{"formula": "N at the Σ9 (114)[1-10] symmetric tilt grain boundary in bcc Mo", "case": "most stable site, one solute atom per 0.84 nm²", "xc": "r²SCAN", "shortest N-Mo distance from the solute [Å]": 2.16, "Bader charge of the N solute [e]": -1.51, "Voronoi volume of the N solute [Å³]": 9.9}
{"formula": "interfacial N in the Mo(110)/Ti-TiN(111) coincidence interface (Ti-terminated TiN)", "case": "most stable solute position, Γ = 1/0.98 atoms/nm², 14:13 interface supercell, twisted by 0.8°, TiN lattice strained 0.2% and -2.7%", "xc": "r²SCAN", "remark": "an idealized interface, with no sites tried inside the TiN", "shortest N-Mo distance from the solute [Å]": 2.02, "shortest N-Ti distance from the solute [Å]": 2.02, "Bader charge of the N solute [e]": -1.70, "Voronoi volume of the N solute [Å³]": 9.1}